Calculated properties

Pu3AgK4Se8 [No. 166]
functional: r²SCAN+rVV10
magnetisation μ_0M: 0.33 T
electron spin polarisation at ε_F: 100 %

PtCo3Fe [No. 11]
functional: r2SCAN meta-GGA
magnetisation μ_0M: 1.72 T
electron spin polarisation at ε_F: -60 %

Y5Si4 [No. 92]
functional: r2SCAN meta-GGA
magnetisation μ_0M: 0.056 T
electron spin polarisation at ε_F: 1 %

Ag6TeF12 [No. 148]
functional: r2SCAN meta-GGA
magnetisation μ_0M: 0.079 T
electron spin polarisation at ε_F: -99 %

Cr3Zn2O8 [No. 186]
functional: r²SCAN+U
magnetisation μ_0M: 0.52 T

Ba6AuN3 [P21/m]
functional: r²SCAN+rVV10
magnetisation μ_0M: 0.016 T
electron spin polarisation at ε_F: -12 %

CaLa5Zn6 [Cmmm]
functional: r2SCAN meta-GGA
magnetisation μ_0M: 0.034 T
electron spin polarisation at ε_F: 12 %

Ti2NbSn [Ama2]
functional: r2SCAN meta-GGA
magnetisation μ_0M: 0.25 T
electron spin polarisation at ε_F: 20 %

PuSrNa2F8 [No. 119]
functional: r²SCAN+U
magnetisation μ_0M: 0.27 T

PuCsF5 [No. 15]
functional: r2SCAN meta-GGA
magnetisation μ_0M: 0.25 T

Co5Ti4Zr [No. 123]
functional: r2SCAN meta-GGA
magnetisation μ_0M: 0.39 T
electron spin polarisation at ε_F: 64 %

TiRhMnO6 [No. 163]
functional: r²SCAN+U
magnetisation μ_0M: 0.26 T
electron spin polarisation at ε_F: 100 %